First-principles data

omega-titanium by RPBE => electronic density of states near the Fermi level (within about 0.2 eV) 0.967 states/eV per atom, average band velocity magnitude at E$_{F}$ 2.139 10⁵ m/s
Sn3V2O8, sheet, +2.4% biaxial strain in its plane by HSEsol => theoretical band gap 3.15 eV
BaSrHf2O6 (P4/mmm), P4/mmm order with 67% unlike pairs by DFT-PBEsol => volume per atom 14.0 Å³/atom
ordered Hf$_{0.5}$Zr$_{0.5}$O$_{2}$ (Pc), -1.6% (001) biaxial strain by HSE06@PBE => theoretical band gap 6.09 eV
Heusler ZnCo$_{2}$Ge, in the FeCo$_{2}$Ge lattice by DFT-PBEsol => magnetic moment per atom 0.00 μB/atom
B82 Ni$_{2}$In, at p = 4 GPa by DFT-PBE => unit cell dimension a 4.282 Å, unit-cell parameter c 5.202 Å, mass per unit volume 9.337 g cm⁻³, mean distance to the closest neighbouring atom 2.515 Å, smallest first-neighbour distance of nickel 2.472 Å, d$_{max}$ from Ni to its first coordination shell 2.793 Å; vs observed: Ni2In (β, B8, P63/mmc) at ambient pressure: a = 4.19, c = 5.15 Å
potassium metaniobate (P4mm) by DFT-PBEsol (remark: doubtful) => mean distance to the closest neighbouring atom 2.097 Å, shortest Nb nearest-neighbor distance 1.864 Å
Ta (Im-3m) by DFT-r2SCAN => electronic density of states near the Fermi level (within about 0.2 eV) 1.256 states/eV per atom, average band velocity magnitude at E$_{F}$ 6.173 10⁵ m/s
TiReS2Se2, sheet by DFT-PBEsol (remark: doubtful) => work function 5.72 eV
silicon(IV) oxide (Pna2$_{1}$), -0.8% uniaxial strain parallel to [001] by DFT-PBEsol => unit cell dimension a 5.098 Å, unit cell dimension b 7.036 Å, unit-cell parameter c 4.999 Å, mass per unit volume 2.226 g cm⁻³, mean distance to the closest neighbouring atom 1.619 Å, smallest first-neighbour distance of oxygen 1.619 Å; vs observed: unstrained SiO2 (α tridymite, C2/c): density = 2270 kg/m³
sodium cobalt manganese oxide (NaCoMnO$_{4}$) (Pmmn) by PBE+U => heat of formation -1.77 eV/atom
RbPb2PBr2 (P-6m2), +2% biaxial strain in the (0001) plane by DFT-r2SCAN => energy relative to the unstrained structure 3.944 meV atom⁻¹, mean biaxial stress (tension positive) 0.977 GPa
rubidium chromium thallium fluoride (Rb$_{2}$CrTlF$_{6}$) (Fm-3m) by DFT-PBEsol => mass per unit volume 4.967 g cm⁻³, mean distance to the closest neighbouring atom 2.235 Å, unit cell dimension a 8.979 Å, mean distance d$_{avg}$ of the 6 nearest atoms from the Cr site 1.913 Å
manganese iron titanium oxide (MnFeTi$_{4}$O$_{8}$) (F-43m), +1% (001) biaxial strain by DFT-PBE => electronic density of states near the Fermi level (within about 0.4 eV) 0.596 states/eV per atom, degree of spin polarisation around E$_{F}$ -53.82 %, max. atomic spin moment m$_{s}$ 4.242 μ_B
KAg2PS4 (I-42m), at 6 GPa by DFT-PBEsol => volumetric change -11.39 %
intermetallic FeNi$_{5}$ (P-3m1), at p = 6 GPa by EAM (force field) => volume per atom 10.5 Å³/atom